When an O atom (neighbours Zn at 1.97 Å (which has 4 O), Zn at 2.01 Å (4 O), Zn at 2.01 Å (4 O), Zn at 2.10 Å (4 O); 2.02 Å from the defect) at an O vacancy (charge +2; the missing O was bonded to 4 Zn; nearest metals Zn at 1.9 Å, Zn at 2.0 Å, Zn at 2.1 Å, Zn at 2.9 Å and Zn at 3.3 Å) in amorphous In-Zn oxide (In:Zn = 1:5) (1 eV broadening, energy scale calibrated to ZnO's measured peak) is calculated with r²SCAN with half a core hole (remark: not checked against measurements; a learned potential made the glass), the peak cross-section of the O K-edge absorption (1st of 3 peaks) is 1.38 Mb, the peak cross-section of the O K-edge absorption (2nd of 3 peaks) is 0.51 Mb and the peak cross-section of the O K-edge absorption (3rd of 3 peaks) is 0.51 Mb.

We ran rev-vdW-DF2 on the band of the bend of OH bonded to two Hf (mixed with the bend of OH bonded to Hf and Mo; the 3rd highest in wavenumber of 4 such; one mode per cell) at the reacting site after the step O-H* + MoO2Cl2 → O-MoO2Cl* + HCl on a-HfO2 (6.7 OH/nm²) (1.2 nm² cell) (remark: not checked against measurements; one small patch, and a learned potential made the glass; the product may have lower forms) and found that its infrared intensity (per cell, field normal to the surface) is 1.9 km/mol.

We ran r²SCAN+rVV10 on a single magnesium adatom on the chlorine-terminated (111) surface of silicon (one chlorine atom per top-layer atom) and found that its distance to the nearest Cl atom (at the easiest hop's saddle) is 2.31 Å, its height above the clean surface's outermost atom (at the easiest hop's saddle) is -0.23 Å and its magnitude of its Hirshfeld spin moment (at the easiest hop's saddle) is 0.00 μB.

We ran PBEsol ΔSCF on r²SCAN+rVV10 geometries on a Ge atom (bonded to 4 Co of the surface) of reacted GeCl4 (split into Ge (on Co) and 4 × Cl (on Co)) on bare Co(0001) (coverage 1.19 per nm²) (remark: not checked against measurements; a 3p hole stands in for the 3d one; other products may be lower) and found that its core-level Ge 3d5/2 binding-energy shift (relative to Ge bonded to 4 Cl in gaseous GeCl4, after adding the adsorbate-free surface's work function) is -5.48 eV.

We ran r²SCAN+rVV10 on HCOOH adsorbed on bare β-Si3N4(0001) (coverage 0.67 per nm², intact) (remark: the surface is metastable, as it has a lower form; at best metastable, as a reacted form is lower in r2SCAN+rVV10) and found that its deformation energy of the surface is 1.06 eV, its deformation energy of the adsorbate is 2.26 eV, its interaction energy of the deformed adsorbate and surface is -6.15 eV, its nonlocal dispersion term of the adsorption energy is -0.25 eV, its zero-point energy change on adsorption is 0.10 eV and its highest harmonic wavenumber of the adsorbate is 3590 cm-1.

When H_i–C_Si in alpha-quartz SiO2 (P3221) (net spin 0 μB at charge +1 and 1 μB at charge 0, in a metastable form at charge +1) is calculated with DFT (r2SCAN) (remark: it has rearranged away from the named sites; one charge is never the lowest (negative U)), the mass-weighted displacement ΔQ between the charge states (+1/0) is 2.58 amu^½ Å and the largest displacement of an atom between the charge states (+1/0) is 0.61 Å.

We ran ωB97X-D3(BJ) on the metathesis reaction WH2Cl3 + SiH4 → WH3Cl2 + SiH3Cl in the gas phase (remark: a structure keeps a stray imaginary mode) and found that its W-Cl distance (reacting bond in the first reactant) is 2.26 Å, its W-Cl Mayer bond order (reacting bond in the first reactant) is 1.14 and its Hirshfeld charge on the W in the first reactant is 0.44 e.

We ran PBE0-D3(BJ)//ωB97X-D3(BJ) on the gas-phase dissociative ionization e⁻ + YPhCl2 → YPhCl⁺ + Cl + 2 e⁻ (remark: not checked against measurements) and found that its thermochemical threshold energy at 0 K is 11.06 eV.

When V_O in rutile GeO2 (net spin 0 μB at charge +2 and 1 μB at charge +1) is calculated with DD-r²SCAN (remark: one charge is never the lowest (negative U); from an extrapolated curve; such values missed their lab check), the relaxation energy (charge +1, from the geometry of charge +2) is 1.31 eV and the Huang Rhys factor (charge +1, from the geometry of charge +2) is 26.

We ran DFT (r2SCAN) on an O atom (bonded to 3 Ga; 3.56 Å from the defect) at an O vacancy holding one H (charge +1; as H on metal; the missing O was bonded to 3 Ga; nearest metals Ga at 1.8 Å, Ga at 2.1 Å, Ga at 2.9 Å, Ga at 3.1 Å and Ga at 3.7 Å) in gallium zinc oxide (amorphous, 5 Ga per 1 Zn) (remark: such values missed their lab check; a learned potential made the glass; includes a lasting rearrangement of the glass) and found that its quadrupole coupling C_Q of ¹⁷O is 5.94 MHz and its field-gradient asymmetry η is 0.32.

When atomic Rh adsorbed on Al/Rh-terminated RhAl(110) precovered with 3.0 Cl per nm² (1.01 nm² cell) is calculated with optB88-vdW//rev-vdW-DF2 (remark: the same calculation in rev-vdW-DF2 missed its lab check on clean surfaces), the formation energy (against Rh(s)) is 0.99 eV and the change in adsorption energy from the clean surface (positive if weaker) is 0.07 eV.

We ran DFT (r2SCAN) on an O atom (bonded to 2 In and 2 Zn at 2.01 to 2.11 Å) in indium zinc oxide (amorphous, 5 In per 1 Zn) (defect-free, quenched sample 6) (remark: such values missed their lab check; a learned potential made the glass) and found that its quadrupole coupling C_Q of ¹⁷O is -2.88 MHz and its field-gradient asymmetry η is 0.89.

We ran r²SCAN+rVV10 on MoO2Cl2 on an AlN(10-10) slab terminated by one OH per top Al atom and one H per top N atom (coverage 1.08 per nm², intact) (remark: the surface is metastable, as it has a lower form) and found that its net Bader charge on the adsorbate is -0.12 e and its vacuum level shift on adsorption is 1.21 eV.

When the recoil ejection of AlBr from the surface of (111)-oriented aluminum with 3.6 × 10¹⁴ bromine atoms/cm² added to its bare surface (kick along the outward normal to the group AlBr as a whole with ligands that it shared with its neighbours, which has 9 Al-Al and 1 Br-Al bonds to the surface and whose Al lies 2.66 Å below the highest atom, 0.83 nm² cell at 0 K, one trajectory after a recoil of 3.212 eV) is calculated with r²SCAN molecular dynamics, the gain in potential energy (at 260.97 fs) is 2.57 eV and the gain in potential energy (at 373.94 fs) is 2.51 eV.

We ran PBEsol ΔSCF on HSE06 geometries on a Hf atom (bonded to 5 O at 1.94 to 2.35 Å; 1.9 Å from the defect's centre; 1.3 Å into the monoclinic HfO2 from the interface) at an O vacancy (charge -1; spin moment 1 μB; 2.5 Å into the monoclinic HfO2 from the interface) in a stack of monoclinic HfO2(001)/amorphous SiO2 stack (remark: atoms' shifts narrowly missed their lab check; one small model of the interface; the frozen core made Hf's shifts 21% too large in test molecules) and found that its initial-state part of the Hf 4f shift (relative to the mean line inside the monoclinic HfO2 without the defect) is -0.98 eV and its final-state (screening) part of the Hf 4f shift (relative to the mean line inside the monoclinic HfO2 without the defect) is -0.59 eV.

When the reaction Ru(C6H6)(chd)(g) + AlH(CH3)2(g) → RuAl(s) + 2 C6H6(g) + 1/2 H2(g) + 2 CH4(g) (chd: 1,3-cyclohexadiene) is calculated with optB88-vdW//rev-vdW-DF2 (remark: this method missed its lab check, putting depositions too far uphill), the electronic reaction energy is -4.08 eV, the reaction free energy with each gas at 1 bar (200 °C) is -5.40 eV, the reaction free energy with each gas at 1 bar (300 °C) is -5.67 eV and the reaction free energy with each gas at 1 bar (400 °C) is -5.93 eV.

We ran HSE06 on r²SCAN geometries on an H on metal at an O vacancy holding one H (charge +1) in amorphous InGaZnO_x (In/Ga/Zn molar ratio 1/1/4) (remark: such values missed their lab check, which had only other elements; a learned potential made the glass; some sites include a lasting rearrangement of the glass) and found that its size of the quadrupole coupling C_Q of ²H (mean over the 3 sites where it's bonded to 3 Zn) is 0.041 MHz.

When a pair made of a vanadium substitutional on Si and a P substitutional on C in 4H-SiC (4H polytype, charge +1, spin 1/2, on the quasi-cubic site of C and the quasi-cubic site of Si, about Cs symmetry, nucleus: Si with 4 C at 1.86 to 1.89 Å, 3.22 Å from the atom with the most spin, mean of 2 alike) is calculated with DD-PBE0 on HSE06 geometries, the net spin on the atom (in its Voronoi cell) is 0.004 electrons.

We ran r²SCAN+rVV10 on the reaction Si-Si + H2S → Si-SH + H-Si of one molecule with one Si-Si bond in a-Si:H with 10 at.% H (H12Si108 model) (at one 2.29 Å bond picked as typical, with the attacked Si bonded to 1 H and 3 Si, and the leaving Si to 4 Si at angles of 103°, 113° and 123° to the bond) (remark: a learned potential made the glass; some cells of the glass have a lower form; the attacked bond doesn't fully break) and found that its zero-point correction to the transition-state energy (relative to the free gas and the empty glass) is -0.07 eV.

When Mn_In in zinc-blende InAs (charge -1, 5 unpaired electrons, no free-carrier scattering, 1e20 defects/cm³) is calculated with r²SCAN + T-matrix and Boltzmann transport (remark: this method missed its lab check on dopants that give free carriers; the defect's scattering is probably a little low; leaves out scattering by the defect's spin or reorientation; the change in the bonds probably reaches beyond the atoms calculated; the host's gap nearly or wholly closes in this functional), the lattice thermal conductivity at 200 K is 26.8 W/(m K), the lattice thermal conductivity at 400 K is 13.5 W/(m K) and the lattice thermal conductivity at 600 K is 8.66 W/(m K).

When gaseous AlMe2(StBu) (name: (tert-butanethiolato)dimethylaluminium) is calculated with G0W0@ωB97X-D3(BJ)//ωB97X-D3(BJ), the binding energy of occupied level 1 (counted from the highest, with levels of like energy grouped) is 9.0 eV.

When Li_Ga in β-Ga2O3 (C2/m) (charge -1, spin 1/2, on the Ga site with 4 O at a mean 1.84 Å, about Cs symmetry, nucleus: Ga with 4 O at 1.78 to 1.88 Å, 3.48 Å from the atom with the most spin, mean of 2 alike) is calculated with hybrid DFT (HSE06) (remark: the isotropic part lacks core polarization), the principal ⁶⁹Ga hyperfine value (smallest in size) is -2.29 MHz, the principal ⁶⁹Ga hyperfine value (middle in size) is -3.33 MHz and the principal ⁶⁹Ga hyperfine value (largest in size) is -3.51 MHz.

We ran DD-RSH-CAM on Pb on C's site in Si2CN4 (Aea2) and found that its distance from the Pb atom to its nearest neighbour, N (charge -2) is 2.02 Å, its displacement of the Pb atom from the lattice site (charge -2) is 0.84 Å, its distance from the Pb atom to its nearest neighbour, N (charge -3) is 2.04 Å, its displacement of the Pb atom from the lattice site (charge -3) is 0.97 Å, its distance from the Pb atom to its nearest neighbour, N (charge -4) is 2.07 Å and its displacement of the Pb atom from the lattice site (charge -4) is 1.04 Å.

When the reaction OH* + MeOH → OMe* + H2O (surface group's replacement) on hydroxylated bixbyite Y2O3(111), with 3.1 bridging OH per nm² (1.94 nm² cell) is calculated with r²SCAN+rVV10 (remark: the product isn't quite the equation's), the highest occupied level of the slab (after the step, with any gaseous product gone, relative to vacuum) is -5.22 eV, the lowest unoccupied level of the slab (after the step, with any gaseous product gone, relative to vacuum) is -1.34 eV and the change in the cell's outward dipole (after the step, with any gaseous product gone, from the surface before the step) is -0.09 e Å.